When AbA-BcB-CbC-BcB-stacked 4-layer MoS2 (sites lettered from the bottom, anions in capitals) is calculated with optB86b-vdW (remark: not checked against measurements), the lattice const. (fixed to the 1L value) is 3.161 angstrom, the interlayer adhesion energy per interface is 25.30 meV/Å^2, the electrostatic potential offset between vacuum plateaus (top minus bottom) is -59.2 mV and the P_2D (out of plane, positive upward) is -0.524 pC/m.

When a 3-layer stack of H-MoTe2 in AbA CaC AcA stacking (sites lettered from the bottom, anions in capitals) is calculated with LDA (remark: not checked against measurements), the lattice const. (fixed to the 1L value) is 3.465 angstrom, the electrostatic potential offset between vacuum plateaus (top minus bottom) is 68.9 mV and the P_2D (out of plane, positive upward) is 0.610 pC/m.

When a bilayer of MoSSe (S-Mo-Se from the bottom) on MoSSe (Se-Mo-S from the bottom) sliding from AbA BaB to AbA CbC stacking (sites lettered from the bottom, anions in capitals) is calculated with optB86b-vdW (remark: not checked against measurements), the lattice const. (fixed to the 1L value) is 3.225 angstrom.

When a bilayer of α-In2Se3-type Ga2S3 (fourfold side up) on α-In2Se3-type Ga2S3 (fourfold side down) sliding from AbBcA BaCcB to AbBcA CbAaC stacking (sites lettered from the bottom, anions in capitals) is calculated with LDA (remark: not checked against measurements), the lattice const. (fixed to the 1L value) is 3.554 angstrom, the change in the electrostatic potential offset (upper vacuum plateau minus lower) is -89.7 mV, the switchable vertical polarization in 2D (half the absolute difference in areal dipole density between the two states) is 0.397 pC/m, the peak shear stress between the layers is 347 MPa, the 2D stiffness coefficient C11 of a single layer is 113.6 N/m and the 2D stiffness coefficient C12 of a single layer is 42.7 N/m.

When a 3-layer MoSe2 slab in the AbA-CaC-AcA stacking configuration (sites lettered from the bottom, anions in capitals) is calculated with r2SCAN+rVV10, the lattice const. (fixed to the 1L value) is 3.302 angstrom.

We ran LDA on a 3-layer stack of BN in Ab Bc Ca stacking (sites lettered from the bottom, anions in capitals) (remark: not checked against measurements) and found that its lattice const. (fixed to the 1L value) is 2.489 angstrom, its electrostatic potential offset between vacuum plateaus (top minus bottom) is 299.0 mV and its P_2D (out of plane, positive upward) is 2.647 pC/m.

When a parallel-stacked heterobilayer of PtSe2 on HfS2 switched from AbC AbC to AbC BcA by interlayer sliding (sites lettered from the bottom, anions in capitals, strained to a common lattice) is calculated with LDA (remark: not checked against measurements), the a is 3.620 angstrom, the change in the electrostatic potential offset (upper vacuum plateau minus lower) is 107.5 mV, the switchable vertical polarization in 2D (half the absolute difference in areal dipole density between the two states) is 0.476 pC/m, the sliding barrier (out of AbC AbC stacking) is 32.24 meV per unit cell, the sliding barrier per area (out of AbC AbC stacking) is 2.841 meV/Å² and the sliding barrier (out of AbC BcA stacking) is 6.66 meV per unit cell.

When a 3-layer stack of GaSe in AbbA CaaC AbbA stacking (sites lettered from the bottom, anions in capitals) is calculated with optB86b-vdW (remark: not checked against measurements), the lattice const. (fixed to the 1L value) is 3.773 angstrom, the interlayer adhesion energy per interface is 18.70 meV/Å^2, the electrostatic potential offset between vacuum plateaus (top minus bottom) is 0.0 mV and the P_2D (out of plane, positive upward) is 0.000 pC/m.

We ran r2SCAN+rVV10 on a parallel-stacked heterobilayer of SnS2 on HfS2 switched from AbC AbC to AbC BcA by interlayer sliding (sites lettered from the bottom, anions in capitals, strained to a common lattice) (remark: not checked against measurements) and found that its a is 3.641 angstrom, its HfS2 layer biaxial strain is 0.38 %, its SnS2 layer biaxial strain is -0.39 %, its change in the electrostatic potential offset (upper vacuum plateau minus lower) is -27.2 mV, its switchable vertical polarization in 2D (half the absolute difference in areal dipole density between the two states) is 0.120 pC/m and its interlayer binding energy (in AbC AbC stacking) is 16.31 meV/Å².

When monolayer ZrS2 on monolayer GaSe in parallel alignment, on sliding from AbbA BcA to AbbA CaB registry (sites lettered from the bottom, anions in capitals, strained to a common lattice) is calculated with LDA (remark: not checked against measurements), the a is 3.658 angstrom, the change in the electrostatic potential offset (upper vacuum plateau minus lower) is 95.5 mV, the switchable vertical polarization in 2D (half the absolute difference in areal dipole density between the two states) is 0.423 pC/m, the sliding barrier (out of AbbA BcA stacking) is 25.60 meV per unit cell, the sliding barrier per area (out of AbbA BcA stacking) is 2.210 meV/Å² and the sliding barrier (out of AbbA CaB stacking) is 3.20 meV per unit cell.

We ran r2SCAN+rVV10 on AbA/BcB/CaC/AcA-stacked 4-layer WS2 (sites lettered from the bottom, anions in capitals) and found that its lattice const. (fixed to the 1L value) is 3.173 angstrom.

We ran r2SCAN+rVV10 on a bilayer of α-In2Se3-type In2S3 (fourfold side up) on α-In2Se3-type In2S3 (fourfold side down) sliding from AbBcA BcAaB to AbBcA CaBbC stacking (sites lettered from the bottom, anions in capitals) (remark: not checked against measurements) and found that its lattice const. (fixed to the 1L value) is 3.868 angstrom, its magnitude of the electrostatic potential step across a lone α-In2Se3-type In2S3 layer on this lattice is 1.64 V, its interlayer binding energy (in AbBcA CaBbC stacking) is 16.18 meV/Å² and its peak interlayer shear stress (out of AbBcA CaBbC stacking) is 382 MPa.

When AbA-BcB-CbC-BcB-stacked 4-layer WSe2 (sites lettered from the bottom, anions in capitals) is calculated with optB86b-vdW (remark: not checked against measurements), the lattice const. (fixed to the 1L value) is 3.297 angstrom, the interlayer adhesion energy per interface is 25.20 meV/Å^2, the electrostatic potential offset between vacuum plateaus (top minus bottom) is -50.6 mV and the P_2D (out of plane, positive upward) is -0.448 pC/m.

When an antiparallel bilayer of PtS2 sliding from AbC AcB to AbC BaC stacking (under a vertical pressure of 2 GPa, sites lettered from the bottom, anions in capitals) is calculated with rev-vdW-DF2 (remark: not checked against measurements), the lattice const. (fixed to the 1L value) is 3.547 angstrom, the change in the electrostatic potential offset (upper vacuum plateau minus lower) is -274.0 mV, the switchable vertical polarization in 2D (half the absolute difference in areal dipole density between the two states) is 1.213 pC/m, the 2D stiffness coefficient C11 of a single layer is 86.3 N/m and the 2D stiffness coefficient C12 of a single layer is 23.8 N/m.

When a 6-layer stack of InSe in AbbA BccB AbbA BccB AbbA BccB stacking (sites lettered from the bottom, anions in capitals) is calculated with LDA (remark: not checked against measurements), the lattice const. (fixed to the 1L value) is 3.951 angstrom, the electrostatic potential offset between vacuum plateaus (top minus bottom) is -11.8 mV and the P_2D (out of plane, positive upward) is -0.104 pC/m.

When a bilayer of H-MoSTe (Te-Mo-S from the bottom) on MoSe2 sliding from AbA BaB to AbA CbC stacking (sites lettered from the bottom, anions in capitals, strained to a common lattice) is calculated with optB86b-vdW (remark: not checked against measurements), the a is 3.314 angstrom, the change in the electrostatic potential offset (upper vacuum plateau minus lower) is 22.6 mV and the switchable vertical polarization in 2D (half the absolute difference in areal dipole density between the two states) is 0.100 pC/m.